First-principles data

1. Y4PtSe2S [P2/m], neutral vacancy on the S sublattice, 32-atom supercell, elemental reference states: DFT-HSE06 (remark: doubtful: it includes the strain energy of another functional's geometry) defect formation energy 4.75 eV